First-principles data

| compound | symmetry | system | functional | remark | result |
|---|---|---|---|---|---|
| clean NiSi(010) (Pnma setting, b the shortest axis) | - | Cl atom (in CH3AlCl; bonded to Al, and to Ni of the surface) of reacted AlMe2Cl (split into CH3AlCl (on Ni and Si) and CH3 (on Si)), surface coverage 0.89 nm⁻² | r²SCAN ΔSCF on r²SCAN+rVV10 geometries | its lab check passed, but had no case like this; the thin slab distorts; the surface is metastable, as it has a lower form; other products may be lower | Cl 2p3/2 BE (vs. E_F, one-point calibration to experiment) 198.84 eV |
| amorphous In-Ga-Zn oxide (In:Ga:Zn = 1:1:2) | - | O atom (bonded to 1 In and 2 Ga at 1.86 to 2.10 Å), defect-free, quenched sample 6 | r²SCAN with semicore states | such values missed their lab check; a learned potential made the glass | C_Q(¹⁷O) 5.97 MHz |
| third transition state in the aqueous cleavage of the Ge-Ge bond of GeH3-GeH3 (a cluster model of germanium) by F⁻ | - | 3 further explicit waters, etchant at 1 mol/L, direct path with no adduct; at this point: H transfer | ωB97M-V/SMD//B3LYP-D4 | - | intrinsic atomic orbital (IAO) charge on the Ge center 0.82 e; intrinsic atomic orbital (IAO) charge of the departing germanium -0.08 e |
| orthorhombic PtSi | Pnma | randomly distributed substitutional Pt on Si sites, Si-site fraction 12%, overall site fraction 6.0/100 | r²SCAN on PBEsol geometries | the perfect host distorts too; a cell changed shape, which a film might not allow | rough proportion of the projected density of states (PDOS) at the Fermi energy due to silicon 15 %; rough proportion of the projected density of states (PDOS) at the Fermi energy due to platinum 85 % |